Compound, Space group, Case, Method, Remark, top zone-centre optical mode [1/cm]
NbAgCo₃Ni, R3m, biaxially strained by +0.75% in the (0001) plane, r²SCAN, without LO-TO splitting, 366
VIrCo, P6₃/mmc, biaxially strained by -1.5% in the (0001) plane, MACE-MPA-0 (machine-learned potential), without LO-TO splitting, 247
ordered ZrW₀.₅Mo₁.₅, R3̄m, -, HSE06, without LO-TO splitting, 317
MgHf3P4, Pm-3m, -, r²SCAN, without LO-TO splitting, 337
sinoite (Si₂N₂O), -, biaxially strained by -1.5% in the (010) plane, PBEsol, without LO-TO splitting, 1072
CsLiGeF₆, P312, -, HSE06, without LO-TO splitting, 614
GaAlB₃N₅, R3m, -, PET-OMAD-S (machine-learned potential), without LO-TO splitting, 1200
KSnH, Ama2, -1% biaxial strain in the (001) plane, PBEsol, without LO-TO splitting, 1475